Task: estimate the MS1 result for β-W-type Nb3In.
Answer: density of states within about 0.4 eV of the Fermi energy 1.261 states/eV per atom

Q: What does r²SCAN give for rhombohedral Mg3Ni2In2 (R-3m)?
A: The lattice parameter a is 4.505 Å, the cell length c is 21.02 Å, the mass density is 5.664 g/cm3, the mean nearest-neighbour (NN) spacing is 2.659 Å and the minimum interatomic distance is 2.601 Å.

Task: estimate the MACE-MPA-0 (machine-learned potential) result for monoclinic Ba2BiNbO6(010) surface (C2/m) (9.0 Å film).
Answer: surface energy γ 0.77 J m-2

Task: estimate the PET-OMat-S (machine-learned potential) result for monoclinic Mg2Hg2Pb3GeAs8 (C2).
Answer: B_0 44 GPa

Task: estimate the r²SCAN result for the (100) surface of LaAuAgGe2 (I-4m2) (4.4 Å film).
Answer: surface energy γ 1.07 J m-2

Q: What does GGA-PBEsol give for orthorhombic ScZr2Co(001) surface (Pnma) (8.5 Å film)?
A: The surface energy γ is 1.83 J m-2.

Task: estimate the MS-PBEl result for orthorhombic Ba3Sr2Pd(100) surface (Immm) (8.7 Å film).
Answer: WF 2.34 eV

Task: estimate the r2SCAN+D3(BJ) result for a 2D sheet of monoclinic NiTa2Se6 (C2/m) (1 layer).
Answer: density of states within about 0.2 eV of the Fermi energy 0.167 states/eV per atom

Q: What does r²SCAN give for a beryllium atom occupying a silicon lattice site (site 2 of 2) in orthorhombic SiO2 (Ibam) (1 in 12)?
A: The calculated widest band gap in the vicinity of the Fermi level is 5.612 eV and the calculated E_gap (HOMO-LUMO) is 0.305 eV.
Experiment gives undoped SiO2 (amorphous, fused silica) a band gap of 9.0 eV (298 K).

Q: What does LDA give for orthorhombic BeHgZnTe3(010) surface (Imm2) (8.5 Å film)?
A: The calculated band gap is 1.20 eV.

Q: What does OFR2 give for a bismuth atom occupying a tin lattice site (site 1 of 4) in trigonal Sn4S3SeTe4 (P3m1) (1 in 12)?
A: The density of states within about 0.4 eV of the Fermi energy is 0.335 states/eV per atom.

Task: estimate the r²SCAN result for monoclinic Ta4Pt4SiGe3 (Pm).
Answer: mass density 15.37 g/cm3, mean nearest-neighbour (NN) spacing 2.500 Å, lattice parameter a 6.511 Å, lattice parameter b 3.838 Å, cell length c 7.566 Å and cell angle beta (conventional cell) 90.43 °